Simulation summary

Q: What does RPBE+SOC give for a freestanding sheet of HfO₂?
A: The IP is 7.77 eV.

Q: What does PET-OMat-S (machine-learned potential) give for Fe₂Co₅ (space group I4/mmm)?
A: The elastic stiffness constant C44 is 92.90 GPa, the Poisson's ratio (Voigt–Reuss–Hill average) is 0.329, the longitudinal sound velocity vl (polycrystalline) is 5.243 km/s, the shear sound speed (polycrystalline) is 2.647 km/s and the Debye temperature derived from elastic moduli is 395.9 K.

Q: What does DFT (PBEsol) give for 2H-SiC?
A: The static dielectric constant is 10.6.
In the lab, SiC (6H, P63mc) shows a static permittivity of 9.7.

Task: estimate the DFT (PBEsol) result for Ga₂InP₂As (space group Imm2) (-2.4% uniaxial strain along [100]).
Answer: distance from In to its farthest first-shell neighbor 2.577 Å and mean transverse strain ε_trans 0.574 %